Computed values

MoS2 (6 layers) in stacking configuration AbA→BcB→CaC→AbA→CaC→AbA, stacking notation starts at the bottom, capitals mark anions by rev-vdW-DF2 (remark: not checked against measurements) => spacing between the facing atomic planes of layers 1 and 2 (from the bottom) 3.016 Å, spacing between the facing atomic planes of layers 2 and 3 (from the bottom) 3.015 Å, spacing between the facing atomic planes of layers 3 and 4 (from the bottom) 3.015 Å, spacing between the facing atomic planes of layers 4 and 5 (from the bottom) 3.016 Å, spacing between the facing atomic planes of layers 5 and 6 (from the bottom) 3.018 Å